Simulation summary

crystal  space group  case  theory  result
RhAl₆Ge₂(101̄0)  P6̄2m  17.5 Å thin film  DFT (r2SCAN)  mean nearest-neighbour distance 2.530 Å; slab thickness between the outermost nuclei 15.93 Å; separation of the closest pair of atoms 2.468 Å
Fe₅Pt₂PdNi₂(1 1 0)  P4/mmm  5.6 Å thin film  DFT (PBEsol)  mean nearest-neighbour distance 2.483 Å; slab thickness between the outermost nuclei 3.859 Å; separation of the closest pair of atoms 2.368 Å
Ti₃V₂N₄(1 1 0)  C2/m  11.1 Å thin film  DFT (r2SCAN)  mean nearest-neighbour distance 1.962 Å; slab thickness between the outermost nuclei 10.32 Å; separation of the closest pair of atoms 1.809 Å
La₂Rh₂In₃(1 0 0)  C2/m  4.7 Å thin film  DFT (r2SCAN)  mean nearest-neighbour distance 2.527 Å; slab thickness between the outermost nuclei 3.071 Å; separation of the closest pair of atoms 2.382 Å
RuSbAs(1 0 0)  P2₁/c  10.8 Å thin film  DFT (r2SCAN)  mean nearest-neighbour distance 2.479 Å; slab thickness between the outermost nuclei 9.018 Å; separation of the closest pair of atoms 2.371 Å
Sn₂Te₂Se  R3̄m  free-standing 2D crystal, 2L  r2SCAN+rVV10  mean nearest-neighbour distance 2.934 Å; z_max − z_min of the atomic positions 16.71 Å; mean interlayer distance 9.868 Å
Ti₅WGe₂Si₂(1 0 0)  Cmmm  3.5 Å thin film  DFT (r2SCAN)  mean nearest-neighbour distance 2.637 Å; slab thickness between the outermost nuclei 2.642 Å; separation of the closest pair of atoms 2.441 Å
TaW₅Mo₆(0 0 1)  Immm  13.4 Å thin film  DFT (r2SCAN)  mean nearest-neighbour distance 2.692 Å; slab thickness between the outermost nuclei 11.18 Å; separation of the closest pair of atoms 2.636 Å
HfTiSi  -  (101) film, about 10 Å thick (on the ordered crystal's own axes), with Ta for the outermost Ti  DFT (PBEsol)  mean nearest-neighbour distance 2.635 Å; z_max − z_min of the atomic positions 8.636 Å; substituent–host nearest-neighbor distance in the film 2.574 Å
SrMgPt₂Zn(1 0 0)  I4̄m2  8.3 Å thin film  DFT (r2SCAN)  mean nearest-neighbour distance 2.667 Å; slab thickness between the outermost nuclei 6.408 Å; separation of the closest pair of atoms 2.482 Å
silicon monotelluride  P3̄m1  free-standing 2D crystal, 2L  r2SCAN+rVV10  mean nearest-neighbour distance 2.671 Å; z_max − z_min of the atomic positions 12.47 Å; mean interlayer distance 7.994 Å
GaSn₂Bi(1 1 0)  I4̄2d  6.8 Å thin film  DFT (PBEsol)  mean nearest-neighbour distance 2.746 Å; slab thickness between the outermost nuclei 5.500 Å; separation of the closest pair of atoms 2.669 Å